Calculated properties

## V6MoAl (Pm-3), neutral Mo-on-V antisite, 32-atom cell, from the pure elements
HSE06 results
remark: doubtful: it includes the strain energy of another functional's geometry
defect formation energy: -0.1 eV

## diindium selenide (P63/mmc, no. 194), neutral Se vacancy, 24-atom cell, In-rich
optB88-vdW results
defect formation energy: 1.1 eV

## TaWO4 (tantalum tungsten oxide) (Cm, no. 8), neutral W antisite on the Ta site, 36-atom cell, from the pure elements
r2SCAN+D3(BJ) results
defect formation energy: 1.1 eV

## Ba2Pt3AuGa4 (P-4m2), neutral Pt vacancy (4-fold site), 30-atom cell, from the pure elements
HSE06 results
remark: doubtful: it includes the strain energy of another functional's geometry
defect formation energy: 1.6 eV

## Au-Cu-In compound Au4Cu3In (C2/m, no. 12), neutral Cu vacancy (next to 8 Au and 4 Cu), 32-atom cell, from the pure elements
HSE06 results
remark: doubtful: it includes the strain energy of another functional's geometry
defect formation energy: 0.6 eV

## Zr6NO (R-3, no. 148), neutral N vacancy, 32-atom cell, from the pure elements
SevenNet-l3i5 (machine-learned potential) results
defect formation energy: 3.3 eV

## Ru-Rh-Pd compound RuRh6Pd (P4/mmm, no. 123), neutral Rh antisite on the Pd site, 32-atom cell, from the pure elements
MACE-MPA-0 (machine-learned potential) results
defect formation energy: -0.1 eV

## ZnInF5 (zinc indium fluoride) (C2/c, no. 15), neutral F vacancy (site 3 of 3), 28-atom cell, from the pure elements
SevenNet-0 (machine-learned potential) results
defect formation energy: 3.3 eV

## KNa2NiO2 (I4/mmm), neutral K vacancy, 30-atom cell, from the pure elements
GGA-PBEsol results
defect formation energy: 0.6 eV

## Zr6CrN7 (zirconium chromium nitride) (R-3m, no. 166), neutral Cr antisite on the Zr site (site 3 of 3), 42-atom cell, from the pure elements
MACE-MPA-0 (machine-learned potential) results
defect formation energy: 3.1 eV

## CoMoP2 (cobalt molybdenum phosphide) (P63/mmc, no. 194), neutral Mo antisite on the P site, 32-atom cell, from the pure elements
r²SCAN results
defect formation energy: 3.4 eV

## CdCrF6 (cadmium chromium fluoride) (R-3, no. 148), neutral H in an interstitial position, 32-atom cell, from the pure elements
r2SCAN+rVV10 results
defect formation energy: -1.4 eV